First-principles data

[r2SCAN on HSE06 geometries] diamond cubic Si, Cu interstitial defect, charge 0, spin 1/2, about Td symmetry, nucleus: Si with 4 Si at 2.36 Å, 4.69 Å from the atom with the most spin, mean of 4 alike (remark: probably depends on the cell's size): net spin within the atom's Voronoi cell = 0.004 electrons
[r2SCAN on HSE06 geometries] 3C-GaP, Ga antisite on the P site, charge -1, spin 1/2, about Cs symmetry, nucleus: P with 4 Ga at 2.35 to 2.41 Å, 3.78 Å from the atom with the most spin, mean of 2 alike: net spin within the atom's Voronoi cell = 0.046 electrons
[DFT-HSE06] monoclinic HfO2, substitutional S on the O site paired with substitutional La on the Hf site, charge 0, spin 1/2, on the O site with 3 Hf at a mean 2.08 Å, about C1 symmetry, nucleus: La with 6 O at 2.24 to 2.45 Å and 1 S at 2.94 Å, part of the defect, 2.94 Å from the atom with the most spin (remark: this charge is never the stable one): net spin within the atom's Voronoi cell = 0.025 electrons, s-projected spin magnetization within the atom's PAW sphere = 0.001 electrons, l = 1 component of the spin population in the atom's PAW sphere = 0.006 electrons, d-projected spin magnetization within the atom's PAW sphere = 0.007 electrons, N_f↑ − N_f↓ in the atom's PAW sphere = 0.003 electrons
[DFT-HSE06] α-quartz SiO2 [P3221], Hf on Si's site next to Sn on Si's site, charge -1, spin 1/2, about C1 symmetry, nucleus: Sn with 4 O at 1.99 to 2.06 Å, part of the defect and with the most spin (remark: a lower, rearranged state exists): net spin within the atom's Voronoi cell = 0.461 electrons, s-projected spin magnetization within the atom's PAW sphere = 0.293 electrons, l = 1 component of the spin population in the atom's PAW sphere = 0.102 electrons, d-projected spin magnetization within the atom's PAW sphere = 0.019 electrons, N_f↑ − N_f↓ in the atom's PAW sphere = 0.011 electrons
[r2SCAN on HSE06 geometries] rutile O2Ti [P42/mnm], substitutional Mn on the Ti site, charge +1, spin 2, about C1 symmetry, nucleus: Ti with 6 O at 1.81 to 2.19 Å, 3.82 Å from the atom with the most spin, mean of 2 alike (remark: a lower, rearranged state exists): net spin within the atom's Voronoi cell = -0.015 electrons
[DFT-HSE06] β-Ga2O3 [C2/m], Hf on Ga's site next to Mg on Ga's site, charge +1, spin 1/2, on the Ga site with 6 O at a mean 2.00 Å and the Ga site with 6 O at a mean 2.00 Å, about C1 symmetry, nucleus: Hf with 6 O at 1.97 to 2.18 Å, part of the defect, 4.8 Å from the atom with the most spin: net spin within the atom's Voronoi cell = 0.000 electrons
[r2SCAN on HSE06 geometries] rutile O2Sn [P42/mnm], substitutional C on the O site, charge +3, spin 1/2, about C1 symmetry, nucleus: C with 2 O at 1.37 to 1.38 Å and 1 Sn at 2.18 Å, part of the defect and with the most spin (remark: this charge is never the stable one; a lower, rearranged state exists): net spin within the atom's Voronoi cell = 0.486 electrons
[r2SCAN on HSE06 geometries] ordered Hf0.5Zr0.5O2 [Pc], substitutional W on the Hf site paired with substitutional Ga on the Hf site, polar orthorhombic phase, Hf and Zr in alternate (001) planes, charge -1, spin 1, about C1 symmetry, nucleus: Hf with 7 O at 2.04 to 2.26 Å, 3.53 Å from the atom with the most spin: net spin within the atom's Voronoi cell = 0.004 electrons
[DFT-HSE06] 4H-CSi, substitutional vanadium on the Si site paired with substitutional P on the Si site, 4H polytype, charge 0, spin 1, on the quasi-cubic site of Si and the quasi-cubic site of Si, about C1 symmetry, nucleus: P with 4 C at 1.76 to 1.83 Å, part of the defect, 3.11 Å from the atom with the most spin: net spin within the atom's Voronoi cell = 0.010 electrons, s-projected spin magnetization within the atom's PAW sphere = 0.004 electrons, l = 1 component of the spin population in the atom's PAW sphere = 0.007 electrons, d-projected spin magnetization within the atom's PAW sphere = -0.001 electrons
[DD-PBE0 on HSE06 geometries] hexagonal La2O3 [P-3m1], Hf on La's site next to a vacancy of La, charge -3, spin 1/2, about C1 symmetry, nucleus: La with 7 O at 2.39 to 2.74 Å, 3.88 Å from the atom with the most spin (remark: not fully relaxed; probably depends on the cell's size): net spin within the atom's Voronoi cell = 0.102 electrons
[DD-PBE0 on HSE06 geometries] tetragonal O3SrTi, substitutional Re on the Ti site, charge 0, spin 3/2, about C4h symmetry, nucleus: Re with 6 O at 1.99 Å, part of the defect and with the most spin (remark: some of the distortion may be the host's own): net spin within the atom's Voronoi cell = 1.857 electrons
[DFT-HSE06] baddeleyite (O2Zr), substitutional F on the O site paired with substitutional C on the O site, charge 0, spin 1/2, on the O site with 4 Zr at a mean 2.21 Å and the O site with 3 Zr at a mean 2.09 Å, about C1 symmetry, nucleus: F with 3 Zr at 2.12 to 2.35 Å, part of the defect, 2.64 Å from the atom with the most spin (remark: this charge is never the stable one): net spin within the atom's Voronoi cell = 0.001 electrons, l = 1 component of the spin population in the atom's PAW sphere = 0.001 electrons
[PBEsol on HSE06 geometries] zincblende InP, substitutional Ga on the P site, charge 0, spin 1, about C3v symmetry, nucleus: In with 4 P at 2.56 Å, 4.92 Å from the atom with the most spin, mean of 3 alike (remark: the ground state is unsure): net spin within the atom's Voronoi cell = -0.001 electrons
[DD-PBE0 on HSE06 geometries] cubic Y2O3 [Ia-3], F on O's site next to Hf on Y's site, charge -1, spin 1/2, on the Y site with 6 O at a mean 2.28 Å, about C1 symmetry, nucleus: Hf with 5 O at 2.05 to 2.43 Å, part of the defect, 3.96 Å from the atom with the most spin: net spin within the atom's Voronoi cell = 0.003 electrons
[PBEsol on HSE06 geometries] diamond-cubic Ge [Fd-3m], Fe interstitial defect, at the measured lattice, charge +1, spin 3/2, about C3v symmetry, nucleus: Ge with 4 Ge at 2.45 to 2.52 Å and 1 Fe at 2.52 Å, 2.52 Å from the atom with the most spin, mean of 3 alike: net spin within the atom's Voronoi cell = 0.034 electrons
[DFT-HSE06] tetragonal HfO4Si [I41/amd], substitutional Y on the Hf site paired with substitutional Ti on the Hf site, charge 0, spin 1/2, about C1 symmetry, nucleus: Si with 4 O at 1.61 to 1.67 Å, 3.22 Å from the atom with the most spin: net spin within the atom's Voronoi cell = -0.003 electrons, s-projected spin magnetization within the atom's PAW sphere = -0.002 electrons, l = 1 component of the spin population in the atom's PAW sphere = -0.004 electrons, d-projected spin magnetization within the atom's PAW sphere = 0.002 electrons
[DD-PBE0 on HSE06 geometries] wurtzite GaN, substitutional Mn on the Ga site paired with substitutional Al on the Ga site, charge 0, spin 2, about Cs symmetry, nucleus: Mn with 4 N at 1.95 to 2.02 Å, part of the defect and with the most spin: net spin within the atom's Voronoi cell = 3.761 electrons
[r2SCAN on HSE06 geometries] zincblende Si0.5Ge0.5 [F-43m], Co interstitial defect, an ordered alloy, charge +1, spin 1, about Td symmetry, nucleus: Ge with 4 Si at 2.40 Å, 4.86 Å from the atom with the most spin, mean of 4 alike: net spin within the atom's Voronoi cell = -0.002 electrons
[DD-PBE0 on HSE06 geometries] zinc-blende GaAs [F-43m], Cr on Ga's site, charge 0, spin 3/2, about C3v symmetry, nucleus: Ga with 4 As at 2.44 to 2.45 Å, 4.1 Å from the atom with the most spin, mean of 3 alike: net spin within the atom's Voronoi cell = 0.019 electrons
[DFT-HSE06] MgO [Fm-3m], Ni on Mg's site, charge +1, spin 1/2, about D4h symmetry, nucleus: Ni with 6 O at 1.94 to 2.13 Å, part of the defect and with the most spin: net spin within the atom's Voronoi cell = 0.934 electrons, s-projected spin magnetization within the atom's PAW sphere = 0.005 electrons, l = 1 component of the spin population in the atom's PAW sphere = 0.001 electrons, d-projected spin magnetization within the atom's PAW sphere = 0.921 electrons